LuNiP in P63/mmc, hexagonal, r2SCAN-optimized geometry by r2SCAN meta-GGA => ballistic conductance per area (across the (0001) plane) 0.430 ×10¹⁵ S/m², ballistic conductance per area (across the (10-10) plane) 0.453 ×10¹⁵ S/m², ballistic conductance per area (across the (11-20) plane) 0.449 ×10¹⁵ S/m², ballistic conductance per area (across the (10-11) plane) 0.453 ×10¹⁵ S/m²
the gas-phase ion-pair formation e⁻ + GeH3(OtBu) → GeH2(OtBu)⁺ + H⁻ + e⁻ by r²SCAN-D4//ωB97X-D3(BJ) (remark: not checked against measurements) => thermochemical threshold energy at 0 K 9.72 eV
amorphous SiO2 with 4.1 OH/nm², reaction OH* + iPrOH → OiPr* + H2O (iPrOH = isopropanol), surface cell area 1.45 nm² by ωB97M-V//r²SCAN+rVV10 (remark: r2SCAN+rVV10 missed its lab check on barriers; one patch of a glass that a learned potential made; the slab has a lower form) => activation barrier (from the adsorbed state) 1.59 eV, transition-state energy (relative to the separated reactants) 0.53 eV
bilayer of WSSe (S-W-Se from the bottom) on MoSe2 in AbA AbA stacking, sites labeled bottom to top, uppercase for anions and lowercase for cations, strained to the same lattice parameter by optB86b-vdW (remark: not checked against measurements) => electrostatic potential step (vacuum above minus below) 682.3 mV
gas-phase reaction TiCpCl3 → TiCpCl2 + Cl by r²SCAN-D4//PBE0-D3(BJ) (remark: not checked against measurements) => reaction enthalpy at 298 K 375.9 kJ/mol
gas-phase reaction Al(N(CH3)2)2(Me-amd) → Al(N(CH3)2)(Me-amd) + N(CH3)2, Me-amd: N,N'-dimethylacetamidinate by a collision-limit estimate on ωB97M-V//PBE0-D3(BJ) with Lindemann falloff (remark: not checked against measurements) => log10 of an upper bound on the rate constant in s⁻¹ (300 °C, in 100 Pa of N2) -16.6
4H-SiC, (O_i + H_i) complex, 4H polytype, charge -1, atom: Si with 1 H at 1.51 Å, 1 O at 1.63 Å and 3 C at 1.87 to 1.91 Å, 1.5 Å from the defect by r²SCAN ΔSCF (remark: such values missed their lab check; the frozen core may make Si's shifts 10 to 20% too large) => core-level Si 2p binding-energy shift (relative to the same site in the perfect crystal) -0.87 eV, core-level Si 2p binding-energy shift (relative to the mean over Si's sites in the perfect crystal) -0.85 eV, initial-state part of the Si 2p shift (relative to the same site in the perfect crystal) -0.92 eV, final-state (screening) part of the Si 2p shift (relative to the same site in the perfect crystal) 0.05 eV
lutetium-doped R3m InGaZnO4 with a dopant concentration of 3.1×10²¹ cm⁻³ (25% of the zinc sites), gallium and zinc occupying different crystal layers, neutral dopant superlattice, r2SCAN cell parameters of the undoped host, SOC excluded by TASK on r²SCAN geometries (remark: the same calculation in HSE06 missed its lab check) => rise of the absorption edge (undoped host with as many electrons in rigid bands) 1.906 eV, optical effective mass (undoped host with as many electrons in rigid bands) 0.655 m_e, unscreened plasma energy (undoped host with as many electrons in rigid bands) 2.54 eV
one H sitting in an O vacancy of amorphous In-Ga oxide having In:Ga = 1:5, Fermi energy set to the CBM, with respect to ½O2 and ½H2 by DD-PBE0 (remark: a learned potential made the glass; not checked against measurements) => standard deviation over sites of the formation energy (charge +1) 0.38 eV
W-doped (11-23)[1-100] symmetric tilt GB in hcp Ru, area per solute atom of 0.83 nm² by RPBE (remark: only its sign in r2SCAN was checked against measurements) => Rice-Wang change in the work of separation per solute atom (negative if embrittling) (solute at its most stable site on either fracture surface) -0.02 eV
gaseous AlH(PH3), name: hydrido(phosphine)aluminium by ωB97M-V without VV10//ωB97X-D3(BJ) (remark: not checked against measurements) => mean static electronic polarizability 12.1 Å³
Si-transfer step from adsorbed SiSiSi to the Rh(211) surface, SiSiSi* → Si2* + Si* by RPBE//rev-vdW-DF2 (remark: an adsorbate's atoms are at most weakly bonded to each other; the barrier may be too low, as DFT didn't follow the whole path) => activation barrier from the adsorbed reactant 0.54 eV